Computed values

Calculations on C40 molybdenum disilicide (+3.6% biaxial strain in the (0001) plane) with PW91 yield a lowest zone-center optical phonon frequency (negative if imaginary) of 181.2 1/cm.
With PBE, we obtain for Pb₂SnTiO₆ in Pmm2 a lowest zone-center optical phonon frequency (negative if imaginary) of 46.63 1/cm, a ⟨ε_∞⟩ of 5.743 and a mean long-wavelength refractive index of 2.397.
With PET-OMat-S (machine-learned potential), we obtain for Al₂Cu in P-3m1 (+3% biaxial strain in the (11-20) plane) a lowest zone-center optical phonon frequency (negative if imaginary) of 134.7 1/cm.
With rVV10, we obtain for trigonal selenium in P3₁21 (+2% biaxial strain in the (0001) plane) a lowest zone-center optical phonon frequency (negative if imaginary) of 108.5 1/cm.
Calculations on Zr2N2O in P21/m (-1.5% biaxial strain in the (001) plane) with PBE yield a lowest zone-center optical phonon frequency (negative if imaginary) of -83.06 1/cm.
Calculations on CuMg in Pm-3m (+1.5% shear strain between [001] and [110]) with PBEsol yield a lowest zone-center optical phonon frequency (negative if imaginary) of 236.9 1/cm.
Calculations on a sheet of Mo₃S₄Se₂ with Stillinger-Weber (force field) yield a lowest zone-center optical phonon frequency (negative if imaginary) of 108.7 1/cm.
Calculations on a sheet of Al2SeS with PBEsol yield a lowest zone-center optical phonon frequency (negative if imaginary) of 68.94 1/cm.
With MACE-MPA-0 (machine-learned potential), we obtain for HgInS2 in P63/mmc a lowest zone-center optical phonon frequency (negative if imaginary) of -57.16 1/cm.
With PBE, we obtain for spinel MnIn₂O₄ (+1.5% biaxial strain in the (001) plane, other dimensions held) a lowest zone-center optical phonon frequency (negative if imaginary) of 79.17 1/cm.
Calculations on Y₂MnSe₄ in Fd-3m (on the lattice of Y2ZnSe4) with PBE yield a lowest zone-center optical phonon frequency (negative if imaginary) of 44.20 1/cm.
Calculations on WMoSe₄ in Pmmn (-0.5% uniaxial strain along [010]) with MACE-MPA-0+D3(BJ) (machine-learned potential) yield a lowest zone-center optical phonon frequency (negative if imaginary) of 22.11 1/cm.